Computed values

Calculations on In substituting for Sn (4-fold site) in spinel Sn3N4 (Fd-3m) (1 in 12) with HSEsol yield a calculated largest E$_{g}$ near the Fermi energy of 1.053 eV, a calculated energy gap between occupied and unoccupied states of 0.000 eV and a maximum local spin moment of 0.123 μB. In the lab, undoped Sn3N4 (γ, spinel, Fd-3m) shows a band gap of 1.6 eV (direct, approximate).
Calculations on the (100) face of TaWN$_{2}$ (Pmn2$_{1}$) (7.6 Å thick film) with r2SCAN yield an average DOS within approximately ±0.2 eV of the Fermi level of 0.367 states/eV per atom.
Calculations on W$_{2}$GeSi$_{3}$ (Cmmm) with LDA yield an average DOS within approximately ±0.4 eV of the Fermi level of 0.162 states/eV per atom.
With PBE, we obtain for Si$_{6}$C$_{3}$SnGe$_{2}$ (Cm) a V/N of 16.9 A^3/atom.
Calculations on the (11$\bar{2}$0) face of Al$_{2}$PAs (R3m) (7.9 Å thick film) with PBEsol yield an ionization energy of 5.57 eV.
Calculations on a 2D form of ZrTiSn$_{2}$S$_{8}$ (P2) (1-layer slab) with LDA yield an EA of 5.94 eV.
Calculations on Au (Fm$\bar{3}$m) with PBEsol yield a Hill-averaged Poisson ratio of 0.435, a polycrystalline longitudinal sound velocity of 3.272 km s⁻¹, a transverse sound velocity v$_{t}$ of the polycrystalline aggregate of 1.109 km s⁻¹ and an elastic Debye temperature θ$_{D}$ of 146.0 K. As measured, Au (Fm-3m) has a Poisson's ratio of 0.42 (hard drawn), a longitudinal speed of sound of 3240 m/s, or 3.24 km/s (293 K, hard drawn), a transverse speed of sound of 1200 m/s (293 K, hard-drawn) and a Debye temperature of 178 K (fcc, 298 K, calorimetric).
With PBE, we obtain for KNaPb7 (P3m1) a mass density of 7.777 g/cm^3, an average nearest-neighbour interatomic distance of 3.414 Å, a unit-cell parameter a of 6.855 Å, a lattice parameter c of 7.937 Å, an average bond length from K to its 18 closest atoms of 4.207 Å and an average bond length from Na to its 18 closest atoms of 4.146 Å.
With LDA, we obtain for germanium incorporated on the aluminum sublattice in Mg$_{2}$AlNbO$_{6}$ (R3) (substitution level 1/4) a substitution energy of 5.01 eV.
With r2SCAN+D3(BJ), we obtain for a 2D form of BiTeI (P3m1) (1-layer slab) (remark: doubtful) an EA of 3.94 eV.
Calculations on the (100) face of AlGa$_{2}$PAs$_{2}$ (Imm2) (8.0 Å thick film) with HSE06@PBE yield an EA of 3.78 eV.
With PBE, we obtain for the (11$\bar{2}$0) face of InGaAlP$_{3}$ (P3m1) (7.9 Å thick film) an EA of 4.00 eV.